Calculated properties

Crystal & Space group & Theory & Onset of direct absorption at 1 per μm [eV] & Computed onset above band gap [eV] & Onset of direct absorption at 10 per μm [eV] & Direct absorption at 589 nm [per μm] & Efficiency of an ideal solar cell 0.5 μm thick by direct absorption [%] \\
\hline
Ca$_5$Nb$_4$O$_{15}$ & P-3m1, no. 164 & r²SCAN shifted to the HSE06 gap & 4.69 & 0.65 & 4.80 & 0.00 & 0.0 \\